Simulation summary

1. Ge(111), with one H on each top Ge atom, etch step (*Ge)GeF3 + HF(g) → *GeH + GeF4(g) (HF breaking the last Ge-Ge back bond), 1.25 nm² cell: HSE06-D3(BJ)//r²SCAN+rVV10 (remark: not checked against measurements) adsorption energy of the pre-reaction complex (negative if exothermic) -0.32 eV, E(separated products) − E(separated reactants) 0.68 eV, reaction energy from separated reactants to adsorbed products 0.50 eV, desorption energy of the gas-phase product 0.19 eV
2. (2×1)-reconstructed Si(100) surface with each dimer atom capped by a single Br, etch step (*Si)2SiBr2 + HCl(g) → (*Si)SiBr2Cl + *SiH (HCl breaking the Si-Si back bond; once the site has reacted with 1 Br2), cell area 1.18 nm²: RPBE//r²SCAN+rVV10 (remark: not checked against measurements; includes the strain of a crowded layer; one ligand starts as a bridge to another atom) adsorption energy of the pre-reaction complex (negative if exothermic) 0.02 eV, product energy minus the sum of the isolated reactant energies 1.03 eV, energy change on forming the product from the separated reactants at the most favourable site identified 0.16 eV
3. clean rutile TiO$_2$(110), reaction TiCl4 → TiCl3* + Cl* (dissociative adsorption), 1.15 nm² supercell: rev-vdW-DF2//r²SCAN+rVV10 (remark: not checked against measurements; sensitive to the slab's thickness) precursor-state adsorption energy before reaction (negative = bound) -0.61 eV, reaction energy with the separated reactants as the zero of energy, to the product -1.56 eV, best-site reaction energy, separated reactants to product (best of the sites found) -2.23 eV
4. (10$\bar{1}$0) LaCl$_3$, ligand transfer Cl* + Hacac → acac* + HCl, which hands acac to a top La atom (originally bonded to 8 Cl), 1.96 nm² supercell: rev-vdW-DF2//r²SCAN+rVV10 (remark: not checked against measurements) adsorption energy of the unreacted molecule (negative = exothermic) -1.18 eV, E$_{rxn}$, isolated reactants to isolated products -0.22 eV, reaction energy from the separated reactants to the adsorbed products, before desorption -0.47 eV, E$_{des}$ of the gaseous product 0.25 eV
5. Si0.5Ge0.5(100)-(2×1), with one F on each dimer atom, etch step F2(g) → F (on a further Si and a further Ge) + F (on a further Si), with the surface's Si-Ge parted (the first reaction of F2 near the Si-Ge dimer bond of (*GeF)(*Si)2SiF), near the site: one Ge that starts bonded to F at 1.75, Si at 2.40, Si at 2.47 and Ge at 2.44 Å, 1.22 nm² cell: r²SCAN+rVV10 (remark: not checked against measurements; one random arrangement of the alloy) adsorption energy of the pre-reaction complex (negative if exothermic) -0.25 eV, product energy minus the sum of the isolated reactant energies -5.64 eV
6. InN(11$\bar{2}$0) surface without adsorbates, reaction GeH4(g) → GeH3* + H* (dissociative adsorption; GeH3 goes to the N atom and H to the In atom) at two bonded surface atoms (bare In and bare N), 1.40 nm² supercell: r²SCAN+rVV10 (remark: not checked against measurements) precursor-state adsorption energy before reaction (negative = bound) -0.52 eV, reaction energy with the separated reactants as the zero of energy, to the product -1.58 eV
7. six-coordinate site of α-AlF$_3$(01$\bar{1}$2), ligand transfer F* + HCOOH → HCOO* + HF, which hands HCOO to a top Al atom (originally bonded to 6 F), 1.92 nm² supercell: ωB97M-V//r²SCAN+rVV10 (remark: not checked against measurements) adsorption energy of the unreacted molecule (negative = exothermic) -2.10 eV, E$_{rxn}$, isolated reactants to isolated products -1.13 eV
8. uncovered GaSb (110) crystal face, etch step *SbH + HBr(g) → Br (on 1 Ga) + *SbH-H (HBr splitting its H-Br bond; once the site has reacted with 1 HBr), cell area 1.58 nm²: rev-vdW-DF2//r²SCAN+rVV10 (remark: not checked against measurements) adsorption energy of the pre-reaction complex (negative if exothermic) -0.70 eV, product energy minus the sum of the isolated reactant energies -0.60 eV